{"compound": "bare β-Ga2O3(010)", "system": "ligand transfer O* + MoF6 → O-MoF5* + F*, which hands F to a top Ga atom (originally bonded to 3 O), 1.37 nm² cell", "method": "r2SCAN+rVV10", "remark": "the surface is metastable, as it has a lower form", "F-Ga distance at the transition state (a bond that the reaction forms) [Å]": 1.76, "Mo-O distance at the transition state (a bond that the reaction forms) [Å]": 2.01, "Mo-F distance at the transition state (a bond that the reaction breaks) [Å]": 2.93, "lower bound on the transition state's imaginary frequency [cm-1]": 59}